Calculations on Mn3Ga2Al (space group Cmmm) (+3% shear strain between [010] and [001]) with r2SCAN meta-GGA yield a theoretical VBM–CBM gap of 0.00 eV.